Simulation summary

HSE06+D3(BJ) run on HF3 (P21/m) finished: onset energy of strong light absorption (abs. coeff. 10/μm) = 6.186 eV, R(589 nm) = 2.146 %, refractive index at 589 nm = 1.343, optical constant k at λ = 589 nm = 0.000, refractive index at 193 nm = 1.585, optical constant k at λ = 193 nm = 0.326
rMS-RPBEl run on As2SSe2 (C2/m) (remark: doubtful) finished: onset energy of strong light absorption (abs. coeff. 10/μm) = 1.215 eV
r²SCAN run on niobium(V) oxide (Nb2O5) (Pnma) finished: onset energy of strong light absorption (abs. coeff. 10/μm) = 4.154 eV, R(589 nm) = 15.52 %, refractive index at 589 nm = 2.300, optical constant k at λ = 589 nm = 0.000, refractive index at 193 nm = 1.937, optical constant k at λ = 193 nm = 1.289 [experiment: Nb2O5 (B, C2/c): refractive index = 2.64 (at 632.8 nm)]
HSE06 run on ordered Hf0.25Zr0.75O2 (I-42m) (remark: doubtful: the differences between the cells may be largely numerical noise or rounding) finished: onset energy of strong light absorption (abs. coeff. 10/μm) = 5.909 eV, optical constant k at λ = 193 nm = 0.456
TM run on SbGaCl6 (C2) finished: onset energy of strong light absorption (abs. coeff. 10/μm) = 3.341 eV, R(589 nm) = 14.75 %, refractive index at 589 nm = 2.247, optical constant k at λ = 589 nm = 0.000, refractive index at 193 nm = 1.371, optical constant k at λ = 193 nm = 1.091
r²SCAN+D3(BJ) run on HfPt2Se6 (C2/m), keeping the TiPt2Se6 lattice finished: onset energy of strong light absorption (abs. coeff. 10/μm) = 1.200 eV, R(589 nm) = 42.18 %, refractive index at 589 nm = 3.868, optical constant k at λ = 589 nm = 1.750, refractive index at 193 nm = 2.006, optical constant k at λ = 193 nm = 1.629
HSE06 run on nickel tungstate (NiWO4) (P2/c), -1% isotropic strain within the (010) plane finished: onset energy of strong light absorption (abs. coeff. 10/μm) = 4.506 eV, R(589 nm) = 16.51 %, refractive index at 589 nm = 2.369, optical constant k at λ = 589 nm = 0.000, refractive index at 193 nm = 2.305, optical constant k at λ = 193 nm = 1.360
r²SCAN+D3(BJ) run on tin disulfide (SnS2) (P-6m2) finished: onset energy of strong light absorption (abs. coeff. 10/μm) = 2.700 eV, R(589 nm) = 24.84 %, refractive index at 589 nm = 2.986, optical constant k at λ = 589 nm = 0.054, refractive index at 193 nm = 2.310, optical constant k at λ = 193 nm = 2.009 [experiment: SnS2 (P-3m1): refractive index = 2.85 (in the basal plane)]